ZnSnP14 (Pnma), +1.5% [010] uniaxial strain by HSE06 hybrid DFT -> d_max from Zn to its first coordination shell 2.501 Å, average lateral strain -0.409 %
Ta2OsIr2NiZn2 (C222) by r2SCAN meta-GGA -> d_max from Zn to its first coordination shell 2.975 Å
LaPdZn (Pnma), -2% [001] uniaxial strain by r2SCAN meta-GGA -> d_max from Zn to its first coordination shell 2.750 Å, average lateral strain 0.889 %
Sr3Au6Zn3AlGa2 (F222), -1.5% biaxial strain in the (010) plane by r2SCAN meta-GGA -> d_max from Zn to its first coordination shell 2.613 Å
Zn8AlGa (C2/m), -1.5% biaxial strain parallel to (001) by r2SCAN meta-GGA -> d_max from Zn to its first coordination shell 2.811 Å, strain perpendicular to the (001) plane 1.996 %
Ca8Mg5Zn (Cmmm) by r2SCAN meta-GGA -> d_max from Zn to its first coordination shell 3.295 Å
Sr3Zn2Sn2 (Immm), -1.5% biaxial strain parallel to (001) by r2SCAN meta-GGA -> d_max from Zn to its first coordination shell 2.674 Å, strain perpendicular to the (001) plane 1.013 %
Zr2Zn3Al3 (Pmmm), -1.5% biaxial strain parallel to (100) by r2SCAN meta-GGA -> d_max from Zn to its first coordination shell 2.865 Å, strain perpendicular to the (100) plane 0.876 %
ZnGaSnBi3 (Imm2) by r2SCAN meta-GGA -> d_max from Zn to its first coordination shell 2.718 Å
Pb2CdZnSe4 (Pm), at 2 GPa by HSE06 hybrid DFT -> d_max from Zn to its first coordination shell 2.489 Å, relative volume variation -7.115 %
Sc2Ni2Zn (Immm), -1.5% biaxial strain parallel to (010) by r2SCAN meta-GGA -> d_max from Zn to its first coordination shell 2.466 Å, strain perpendicular to the (010) plane 1.315 %
Ag2ZnSnSTe3 (Cm), -2% biaxial strain in the (001) plane by GGA-PBEsol -> d_max from Zn to its first coordination shell 2.656 Å, strain perpendicular to the (001) plane 2.667 %
Zn3SeTe2 (C222), +1.5% biaxial strain parallel to (001) by HSE06 hybrid DFT -> d_max from Zn to its first coordination shell 2.700 Å, strain perpendicular to the (001) plane -1.227 %
beta-Zn2V2O7 (C2/m), -4.5% biaxial strain in the (001) plane by HSE06 hybrid DFT -> d_max from Zn to its first coordination shell 2.350 Å
HgZn3SSe3 (Cm), +1.2% biaxial strain parallel to (001) by r2SCAN meta-GGA -> d_max from Zn to its first coordination shell 2.493 Å, strain perpendicular to the (001) plane -1.269 %
ZnSnBi2 (Pmmn), +2% [001] uniaxial strain by r2SCAN meta-GGA -> d_max from Zn to its first coordination shell 3.366 Å, average lateral strain -0.806 %
CsMg3ZnPAs2 (Pmm2), -1.5% biaxial strain parallel to (010) by r2SCAN meta-GGA -> d_max from Zn to its first coordination shell 3.160 Å, strain perpendicular to the (010) plane 0.547 %
LaZnSi2 (P21/m), +1.5% [100] uniaxial strain by r2SCAN meta-GGA -> d_max from Zn to its first coordination shell 2.550 Å, average lateral strain -0.383 %
Cu2ZnGeTe4 (Ama2), -0.75% uniaxial strain along [010] by r2SCAN meta-GGA -> d_max from Zn to its first coordination shell 2.661 Å, average lateral strain 0.205 %
C2H6Zn (P21/c), at 8 GPa by HSE06+D3 -> d_max from Zn to its first coordination shell 1.922 Å, relative volume variation -30.66 %
MgZn2 (C2/c), +1% biaxial strain parallel to (001) by r2SCAN meta-GGA -> d_max from Zn to its first coordination shell 3.124 Å
C6H16ClIN2Zn (C2/c), at 3 GPa by r²SCAN+D3(BJ) -> d_max from Zn to its first coordination shell 2.195 Å, relative volume variation -15.10 %
Mg4ZnSeTe4 (Cm), +2.25% biaxial strain in the (001) plane by HSE06 hybrid DFT -> d_max from Zn to its first coordination shell 2.717 Å, strain perpendicular to the (001) plane -2.447 %
Ti2FeIr2PdZnGa (I212121) by GGA-PBEsol -> d_max from Zn to its first coordination shell 3.359 Å